First-principles data

| formula | symmetry | functional | remark | energy relative to the composition-weighted average of Hf$_3$ZrO$_8$ and ZrTi$_3$O$_8$ in their I-42m forms [meV atom⁻¹] |
|---|---|---|---|---|
| Hf$_2$ZrTiO$_8$ | I-42m | DFT-PBE | doubtful: the cell and its end members may not have kept one structure | -26.19 |